Computed values

potassium zirconium rhodium arsenide KZrRh5As2 (No. 123), (001)-oriented surface by PBE → work function φ 1.63 eV
CuInP2S6 (No. 9), element: Cu, temperature: 600, vacancies: 0 by PET-MAD, by classical dynamics (remark: an upper limit) → log₁₀ D_tr of Cu in the defect-free crystal at 600 K (uMLIP-MD, value or upper bound) -6.35 cm²/s, log₁₀ σ_ion of Cu (value or upper limit, 600 K, perfect crystal, uMLIP-MD) -2.21 S/cm
LaMgSb2 (P4/nmm) by r²SCAN+rVV10 → V/N 27.9 Å³ per atom
RbIr2Ge2 (I4/mmm) by r2SCAN → net spin moment 0.00 μB per atom
praseodymium cobalt arsenide PrCoAs2 (No. 11) by r2SCAN → V/N 19.7 Å³ per atom
CuAlO2 grown at 1100 °C (anion share 0.9, Cu share 1) with Mg at a doping level of 10^17.1 cm⁻³ by VASP (PBEsol) → compensating charge density (log10 of the value in cm⁻³) 16.41, solute supersaturation Δμ -1.62 eV
Ba3PN (No. 14) by r²SCAN+rVV10 → mass density 5.13 g/cm3, atomisation energy per atom 4.00 eV/atom
Pt3Cu (Cmmm) by r2SCAN → formation energy per atom -0.14 eV/atom